Computed values

r²SCAN run on cesium metaarsenite (CsAsO2) (space group Pc, monoclinic) finished: calculated smallest direct band-gap energy E_g,dir = 3.84 eV
HSE06 run on double perovskite lanthanum magnesium titanate finished: calculated smallest direct band-gap energy E_g,dir = 4.94 eV
HSE06 run on MgPb3Te2I4 (space group P-3m1, trigonal) finished: calculated smallest direct band-gap energy E_g,dir = 1.79 eV
HSE06 run on PbAgCsF6 (space group P312, trigonal) finished: calculated smallest direct band-gap energy E_g,dir = 3.06 eV
HSE06 run on Ba2CdTe3 (space group Pnma) finished: calculated smallest direct band-gap energy E_g,dir = 2.16 eV
PBEsol run on sodium orthoborate (Na3BO3) (space group Cmc21, orthorhombic) finished: calculated smallest direct band-gap energy E_g,dir = 3.54 eV
HSE06 run on YbMg4S5 (space group R-3m) finished: calculated smallest direct band-gap energy E_g,dir = 2.04 eV
HSE06+D3 run on Cs2NO2Cl (space group Amm2, orthorhombic) finished: calculated smallest direct band-gap energy E_g,dir = 4.81 eV, theoretical density = 3.87 g/cm3, energy above the lowest-energy combination of other phases = 13 meV per atom
HSE06 run on MnS (space group P63/mmc) finished: calculated smallest direct band-gap energy E_g,dir = 2.98 eV
HSE06 run on ordered AuBr0.5Cl0.5 (space group I41md, tetragonal) finished: calculated smallest direct band-gap energy E_g,dir = 2.28 eV
HSE06 run on TaKSe2 (space group P-6m2, hexagonal) finished: calculated smallest direct band-gap energy E_g,dir = 1.52 eV, theoretical density = 7.00 g/cm3
HSE06+D3 run on CuScTe2 (space group C2/m) finished: calculated smallest direct band-gap energy E_g,dir = 0.78 eV, theoretical density = 6.37 g/cm3
HSE06 run on Na4SrP2 (space group R-3m) finished: calculated smallest direct band-gap energy E_g,dir = 1.56 eV
HSE06+D3 run on CdNaSb (space group Pnma, orthorhombic) finished: calculated smallest direct band-gap energy E_g,dir = 0.52 eV, theoretical density = 5.69 g/cm3, energy above the lowest-energy combination of other phases = 19 meV per atom
r2SCAN+rVV10 run on RbScSn2O6 (space group C2/m) finished: calculated smallest direct band-gap energy E_g,dir = 3.52 eV
HSE06 run on IrBO3 (space group R-3c, rhombohedral) finished: calculated smallest direct band-gap energy E_g,dir = 3.56 eV
HSE06 run on HgZnAs4 (space group F222) finished: calculated smallest direct band-gap energy E_g,dir = 0.89 eV
HSE06 run on AgYSe2 (space group R-3m, rhombohedral) finished: calculated smallest direct band-gap energy E_g,dir = 3.03 eV, theoretical density = 6.07 g/cm3 [observed: AgYSe2 (orthorhombic, AgErSe2 type, P212121): density = 5.79 g/cm³ (X-ray density)]
HSE06 run on OsRuGe2Si (space group Pbcn, orthorhombic) finished: calculated smallest direct band-gap energy E_g,dir = 1.01 eV, bandgap calculated with spin–orbit coupling (SOC) = 0.97 eV
HSE06 run on B3AsSe6 (space group R-3, rhombohedral) finished: calculated smallest direct band-gap energy E_g,dir = 3.31 eV
HSE06 run on cesium hydrosulfide (CsHS) (space group P4/nmm, tetragonal) finished: calculated smallest direct band-gap energy E_g,dir = 4.18 eV
HSE06 run on CdHg2P2 (space group I212121, orthorhombic) finished: calculated smallest direct band-gap energy E_g,dir = 3.26 eV, theoretical density = 3.00 g/cm3
HSE06 run on ThZrF8 (space group P-42m) finished: calculated smallest direct band-gap energy E_g,dir = 7.88 eV
HSE06 run on Tl4KF5 (space group I4/m, tetragonal) finished: calculated smallest direct band-gap energy E_g,dir = 4.14 eV
HSE06 run on PtNa2I6 (space group Fm-3m, cubic) finished: calculated smallest direct band-gap energy E_g,dir = 1.00 eV
HSE06 run on SrLuTcH6 (space group F-43m) finished: calculated smallest direct band-gap energy E_g,dir = 3.24 eV
HSE06 run on ZnInSbTe (space group R3m) finished: calculated smallest direct band-gap energy E_g,dir = 1.02 eV
HSE06 run on TcNbO6 (space group P1, triclinic) finished: calculated smallest direct band-gap energy E_g,dir = 2.39 eV
PBEsol run on BeOHF (space group Cc, monoclinic) finished: calculated smallest direct band-gap energy E_g,dir = 6.40 eV
HSE06 run on GaLiN (space group P-3m1, trigonal) finished: calculated smallest direct band-gap energy E_g,dir = 2.85 eV, theoretical density = 4.74 g/cm3
HSE06 run on CsTeSe3 (space group P21/c, monoclinic) finished: calculated smallest direct band-gap energy E_g,dir = 0.95 eV
HSE06 run on HfCu2Br6 (space group R-3, rhombohedral) finished: calculated smallest direct band-gap energy E_g,dir = 3.31 eV